First-principles data

Within DFT (PBEsol), the (001) surface plane of AgAl (Pmmn) (film thickness 18.9 Å) is found to have a surface formation energy of 1.54 J/m².
A neutral Zr vacancy (next to 12 Al, 3 Y and 1 Zr) in Al8YZr3 (R3m) (36-atom host supercell, chemical potentials taken from the elemental phases) was studied in MACE-MPA-0 (machine-learned potential), where its formation energy equals 2.26 eV.
A sheet of ScInTe3 (Cmc21) (1 layer) was studied in rVV10, where its mh* (harmonic average over directions) equals 0.219 m0.
Within DFT (PBEsol), Ag2CdHgRb2Se4 (C222) is found to have a conduction-band effective mass of 0.08 m0.
Within r2SCAN+D4, Cd6S4Se3Zn (R3m) is found to have a calculated largest gap near EF of 1.135 eV and a calculated HOMO-LUMO energy gap ΔEHL of 1.135 eV.
Within r2SCAN+rVV10+SOC, Ag2AuIn (I-4m2) is found to have an electronic DOS in a window of about ±0.2 eV centered on the Fermi energy of 0.276 states/eV per atom and a mean carrier speed at the Fermi energy of 13.26 10⁵ m/s.
Ge11Sn5 (P1) was studied in DFT (PBEsol), where its lattice parameter along the a axis equals 4.201 Å, its b-axis lattice constant equals 4.201 Å and its lattice parameter c equals 27.82 Å.
The (110) surface of YScZnIn (F-43m) (7.5 Å film) was studied in HSE12s, where its electronic DOS in a window of about ±0.2 eV centered on the Fermi energy equals 0.760 states/eV per atom.
Within HSE12s, S2Sc5Se2Si (C2/m) is found to have a calculated electronic band gap of 0.00 eV.
Within r2SCAN meta-GGA, a La-for-Ba substitution in BaO8V3 (P2_1/m) (sublattice concentration 1/4) is found to have a lattice parameter along the a axis of 7.395 Å, a b-axis lattice constant of 5.497 Å, a lattice parameter c of 8.112 Å, a mean dopant-site bond length (CN = 12) of 2.866 Å and a change in average atomic volume of -2.030 %.
A (001) thin film of Au2Ni (approximately 13 Å thick, with Cu on the outermost Au sites) was studied in DFT (PBEsol), where its nearest-neighbor distance averaged over all atoms equals 2.499 Å, its distance between the outermost atomic planes equals 11.11 Å and its nearest-neighbor distance between a substituted site and the rest of the film equals 2.366 Å.
Within WC, a neutral Sn-on-Cd antisite in PbCdSn2Se4 (P2/m) (32-atom cell, from the pure elements) (remark: doubtful: it includes the strain energy of another functional's geometry) is found to have a formation energy of -0.08 eV.
Within r2SCAN+D3(BJ), the (010) surface plane of magnesium orthosilicate (Fddd) (film thickness 11.6 Å) is found to have a calculated minimum direct band gap of 4.501 eV. Experimentally, bulk Mg2SiO4 (forsterite, Pnma) has a band gap of 8.7 eV (300 K, normal-incidence specular reflectance).
Within r2SCAN-L, BeHg2Te5Zn2 (Pm) is found to have a V/N of 30.3 Å^3/atom.
Within HSE06 hybrid DFT, the (100) surface plane of Ag2S3 (Fdd2) (film thickness 9.0 Å) is found to have an IP of 6.14 eV.
A neutral F vacancy in Cs2F6FeRb (Fm-3m) (30-atom simulation cell) was studied in r2SCAN meta-GGA (remark: doubtful: the run may have ended in a false, metastable or unconverged electronic or spin state), where its largest local magnetic moment (spin contribution) equals 4.074 μ_B.
An Al-for-Ga substitution in Ga2LaZn5 (Immm) (sublattice concentration 1/8) was studied in PET-OMAD-S (machine-learned potential), where its substitution energy E_sub equals 0.30 eV.
A P-for-O substitution in alpha-PbO2-type germanium dioxide (sublattice concentration 1/16) was studied in HSE06 hybrid DFT (remark: doubtful: it includes the strain energy of another functional's geometry), where its substitution energy E_sub equals 7.26 eV.
Within DFT (PBEsol), a neutral Hf-on-Zr antisite in Hf4ZrC4N (R3m) (40-atom cell) is found to have an electronic DOS in a window of about ±0.4 eV centered on the Fermi energy of 0.162 states/eV per atom.
A neutral Ir vacancy in La2MnIr3 (R-3m) (24-atom cell, from the pure elements) was studied in r2SCAN+rVV10, where its formation energy equals 2.43 eV.
A neutral Co-on-Rh antisite in Rh4Co (I4/m) (30-atom cell, Co-rich) was studied in MACE-MPA-0 (machine-learned potential), where its formation energy equals 0.20 eV.
A neutral Ba vacancy in BBaNaO3 (C2/m) (48-atom host supercell, chemical potentials taken from the elemental phases) was studied in r2SCAN+D3(BJ)-ATM, where its formation energy equals 9.33 eV.
Within SevenNet-0 (machine-learned potential), a neutral Mo vacancy (site 3 of 3) in Mo3S5Se3V (P3m1) (36-atom host supercell, chemical potentials taken from the elemental phases) (remark: doubtful: it includes the strain energy of another functional's geometry) is found to have a formation energy of 4.28 eV.
Within r2SCAN+SOC, the (001) surface of LaPt2Zn4 (P42/mnm) (10.5 Å film) (remark: doubtful: it includes the strain energy of another functional's geometry) is found to have a surface formation energy of 1.34 J/m².
Within SevenNet-0 (machine-learned potential), Co3Ni3In2 (Fmmm) is found to have a formation energy of 0.08 eV atom⁻¹.
Within MS-B86bl, a Cl-for-Se substitution in Ba2SeTe (Pmmn) (sublattice concentration 1/8) (remark: doubtful: it includes the strain energy of another functional's geometry) is found to have a substitution energy E_sub of 0.38 eV.
The (010) surface plane of HfPdSb (Pnma) (film thickness 8.7 Å) was studied in HSE06 hybrid DFT, where its workfunction equals 4.16 eV.
The (100) surface plane of N4TiZr3 (I4/mmm) (film thickness 11.2 Å) was studied in MACE-MPA-0 (machine-learned potential), where its surface formation energy equals 1.36 J/m².
Within DFT (PBEsol), As8CdHgZn2 (C222) is found to have a formation energy of -0.02 eV atom⁻¹.
Within MACE-MPA-0 (machine-learned potential), tetragonal germanium disulfide (I-42d) is found to have a G_Hill of 14.63 GPa, an isotropic Young's modulus in the Voigt–Reuss–Hill (VRH) scheme of 36.05 GPa, an elastic stiffness coefficient c11 of 43.09 GPa, an elastic stiffness coefficient c12 of 0.37 GPa, an elastic stiffness coefficient c13 of 20.12 GPa and an elastic stiffness coefficient c33 of 41.90 GPa. As measured, GeS2 (amorphous) has a shear modulus of 8.9 GPa and a Young's modulus of 20 GPa.
Cd2GaLiSSe3 (Cm) was studied in MACE-MPA-0 (machine-learned potential), where its G_Hill equals 16.16 GPa, its isotropic Young's modulus in the Voigt–Reuss–Hill (VRH) scheme equals 42.49 GPa, its highest zone-center phonon frequency of the computed cell equals 305.4 cm^-1, its enthalpy of mixing ΔH_mix from the I-42m end members LiCd2GaS4 and LiCd2GaSe4 equals 3.634 meV atom⁻¹, its polycrystalline Poisson's ratio ν (Hill average) equals 0.314 and its polycrystalline P-wave velocity equals 3.631 km/s.
H substituting for O (site 3 of 6) in Ca7CuPt2O12 (C2) (1 in 24) was studied in r2SCAN+D3(BJ), where its calculated largest gap near EF equals 1.210 eV and its calculated HOMO-LUMO energy gap ΔEHL equals 0.155 eV.